Calculated properties

Task: estimate the r2SCAN+rVV10 result for a shorted capacitor of wurtzite GaN (0001) between N-ended TiN(111) electrodes (8 cation planes thick, rock-salt TiN strained to fit the film, abrupt single-domain model, planes counted from the interface that the polarization points away from) (remark: not checked against measurements; the electrode is strained by up to 6.6%; an electrode reconstructed).
Answer: DOS at the Fermi level in cation layer 1 0.0050 per eV per cation, DOS at the Fermi level in cation layer 2 0.00039 per eV per cation, DOS at the Fermi level in cation layer 3 3.5e-05 per eV per cation, DOS at the Fermi level in cation layer 4 9.4e-06 per eV per cation, DOS at the Fermi level in cation layer 5 2.5e-05 per eV per cation and DOS at the Fermi level in cation layer 6 0.00010 per eV per cation

Task: estimate the r2SCAN+rVV10 result for a polar Pca2_1 Hf0.5Zr0.5O2(001) slab between the (110) faces of two tungsten electrodes shorted together (8 cation planes thick, ordered alloy, bcc W strained to fit the film, abrupt single-domain model, polarization counted from cubic fluorite, with 1/2 O removed for each outermost cation at its top interface, polarized toward the top interface, planes counted from the interface that the polarization points away from) (remark: not checked against measurements).
Answer: DOS at the Fermi level in cation layer 1 0.11 per eV per cation, DOS at the Fermi level in cation layer 2 0.0066 per eV per cation, DOS at the Fermi level in cation layer 3 0.00037 per eV per cation, DOS at the Fermi level in cation layer 4 4.5e-05 per eV per cation, DOS at the Fermi level in cation layer 5 0.00017 per eV per cation and DOS at the Fermi level in cation layer 6 0.0026 per eV per cation